First-principles data

[HSE06] monoclinic hafnium dioxide (space group No. 14), Ba-Cu pair (Ba_Hf–Cu_i), charge +1, spin 1, about C1 symmetry, nucleus: Ba with 8 O at 2.38 to 3.25 Å, part of the defect, 3.16 Å from the atom with the most spin (remark: the isotropic part lacks core polarization): principal ¹³⁷Ba hyperfine value (smallest in size) = 29.1 MHz, principal ¹³⁷Ba hyperfine value (middle in size) = 29.8 MHz, principal ¹³⁷Ba hyperfine value (largest in size) = 73.1 MHz